{"compound": "NaAgCO3", "space_group": "P6_3/mmc", "method": "MACE-MPA-0+D3(BJ) (machine-learned potential)", "remark": "doubtful: the cell and its end members may not have kept one structure", "energy of mixing from Na2CO3 and Ag2CO3 in the P63/mmc structure [meV/atom]": -23.47}